Computed values

r2SCAN+rVV10 run on LiVWO₆ (#8) finished: volume = 11.4 Å³ per atom
DFT-r2SCAN run on YZnSnH (#156) finished: volume = 18.0 Å³ per atom